DFT results

Q: What does r2SCAN+rVV10 give for LiTl3Ce2S6 [C2/m]?
A: The hull distance is 30 meV/atom, the cohesive energy is 4.36 eV per atom, the mass density is 5.88 g/cc and the formation energy per atom including spin-orbit coupling is -1.343 eV per atom.

Q: What does HSE06 give for SrYCuSe3 [#11]?
A: The theoretical smallest direct band-gap energy Eg,dir is 1.49 eV and the theoretical Eg (with SOC) is 1.48 eV.

Task: estimate the r²SCAN result for Sc3Ru4Sn [R-3m].
Answer: volume-specific absorption cross-section σ_abs/V of a small sphere in H₂O (400–700 nm) 12 μm²/μm³ and volume-specific absorption cross-section σ_abs/V of a small sphere in H₂O (700–1350 nm) 9.1 μm²/μm³

Task: estimate the HSE06 result for Li4PmTm3Se8 [R-3m] (remark: 4f levels left out).
Answer: theoretical energy band gap 2.36 eV